We ran r²SCAN on an O atom (bonded to 1 In and 2 Ga at 1.83 to 2.12 Å) (the higher in coupling of 2 such) in amorphous oxide of In and Ga in the atomic ratio 1:5 (undefected host, quenched structure no. 7) (remark: such values missed their lab check; a learned potential made the glass) and found that its ¹⁷O NMR quadrupolar coupling parameter C_Q is 5.38 MHz and its EFG asymmetry parameter η is 0.12.

When the Cd–Si complex (Cd_In–Si_In) in cubic indium phosphide in F-43m (charge 0, atom: Si with 4 P at 2.26 to 2.30 Å, part of the defect) is calculated with r²SCAN, the ground-state Bader charge of Si is 1.84 e.

We ran HSE on the Ti–Y complex (Ti_Hf–Y_Hf) in monoclinic hafnium oxide in P21/c (ground-state configuration in each charge state) (remark: not checked against measurements) and found that its min eig(Pij), elastic dipole tensor, q = -1, EF − E_VBM = 0 (positive for expansion) is -1.9 eV, its intermediate principal value of the elastic dipole tensor (positive = expansive) for charge state -1, Fermi level at the VBM is 2.6 eV and its largest principal value of the elastic dipole tensor in charge state -1 with the Fermi level at the VBM (positive for lattice expansion) is 8.6 eV.

We ran r²SCAN on an O atom (bonded to 2 Ga and 2 Zn; 3.07 Å from the defect) at an O vacancy (charge +2; the missing O was bonded to 2 Ga and 2 Zn; nearest metals Ga at 2.2 Å, Zn at 2.4 Å, Ga at 2.4 Å, Zn at 2.7 Å and Zn at 2.8 Å) in amorphous oxide of Ga and Zn in the atomic ratio 2:1 (remark: not checked against measurements; a learned potential made the glass; without the cell's charged background, about 0.2 eV higher per unit of positive charge; with the core hole its sign may differ) and found that its initial-state ΔBE(O 1s) vs. the O mean in the defect-free film is -0.04 eV and its defect-induced initial-state shift in the O 1s binding energy of the same atom is 0.17 eV.